DFT results

BaZnSi (P6_3/mmc, hexagonal) by HSE06 hybrid DFT → electronic density of states near the Fermi level (within about 0.2 eV) 0.140 states/eV per atom
Pd5AuC2 (C2) by DFT (PBEsol) → electronic density of states near the Fermi level (within about 0.2 eV) 0.326 states/eV per atom
AgIn8 (I4/mmm), at 6 GPa by DFT (PBEsol) → electronic density of states near the Fermi level (within about 0.2 eV) 0.394 states/eV per atom
FePt2Pd6 (C2/m) by DFT-LDA → electronic density of states near the Fermi level (within about 0.2 eV) 1.141 states/eV per atom, spin polarisation in the vicinity of the Fermi level -5.36 %, largest local magnetic moment (spin contribution) 3.203 μ_B